{"formula": "UB2O6", "case": "2D slab", "xc": "HSE06 hybrid DFT", "ionisation energy [eV]": 9.30}
{"formula": "SrCaSn", "case": "(110) surface slab, with a thickness of about 11 Å", "xc": "N12-SX", "ionisation energy [eV]": 3.19}
{"formula": "MgPSe3", "sg": "No. 148", "case": "2D slab, number of layers: 2", "xc": "MVS", "ionisation energy [eV]": 6.52}
{"formula": "MgHg2SSe2", "sg": "Cmc21", "case": "(010) surface, 3.6 Å film", "xc": "r2SCAN meta-GGA", "ionisation energy [eV]": 5.78}
{"formula": "BaMg2O3", "sg": "Immm", "case": "(100) surface, 7.1 Å film", "xc": "r2SCAN meta-GGA", "ionisation energy [eV]": 4.65}
{"formula": "CdHg2S3", "sg": "Cc", "case": "(010) surface, 12.4 Å film", "xc": "HSE06 hybrid DFT", "ionisation energy [eV]": 6.17}
{"formula": "Gd2O3", "case": "(11-20) surface slab, thickness ~7 Å, La replacing the outermost Gd atoms", "xc": "DFT (PBEsol)", "ionisation energy [eV]": 3.65}
{"formula": "HfSn2PtSe8", "sg": "No. 8", "case": "2D slab, 1 monolayer", "xc": "rVV10", "ionisation energy [eV]": 5.79}